We ran GGA-PBEsol on polar orthorhombic (Pca21) Hf0.5Zr0.5O2 with Y on 6.25% of the cation sites and compensating vacancies on 1.56% of the O sites ((111) growth plane, +3% biaxial strain, disorder represented by a single quasi-random Hf15Zr15Y2O63 supercell) (remark: not checked against measurements) and found that its computed E_gap (counting any defect levels) is 3.49 eV.
We ran GGA-PBEsol on ZrO2, polar orthorhombic Pca21 structure, O sublattice 3.12% vacant with no charge compensation (Zr32O62 cell, film with (111) orientation at -2% equibiaxial strain) (remark: not checked against measurements) and found that its computed E_gap (counting any defect levels) is 1.34 eV.